adsorbed NH2NH on Ru(10-15) with preadsorbed O at 8.9 atoms/nm², 1.35 nm² surface supercell | rev-vdW-DF2 (remark: the layer rearranges into a higher form than its reference, and a lower one may exist; the search may have missed a lower arrangement of the layer) | d(N_ads–Ru_surf), shortest 2.11 Å | longest N-H bond length in the adsorbate 1.05 Å | adsorbate N–N bond length 1.43 Å